Computed values

| compound | space group | system | method | result |
|---|---|---|---|---|
| ScLuAl2O6 | P-3m1 | - | SevenNet-l3i5+D3(BJ) (machine-learned potential) | shear modulus (Hill average) 94.07 GPa; Young's modulus (Hill average) 243.0 GPa; elastic constant C11 292.9 GPa; elastic constant C12 142.2 GPa; elastic constant C13 148.0 GPa; elastic constant C33 288.8 GPa |
| CsScTe2 | Ama2, no. 40 | - | PET-OMAD-S (machine-learned potential) | volume 47.9 Å³/atom |
| Ti4CrMoPt2 | P4/mmm | on the lattice of Ti4CrMoCo2 | AM05 | density of states within about 0.2 eV of the Fermi level 0.666 states/eV per atom |
| YCr2AlO6 | R3, no. 146 | R3-ordered, unlike-pair fraction 100% | HSE06 | net magnetic moment 0.60 μB/atom |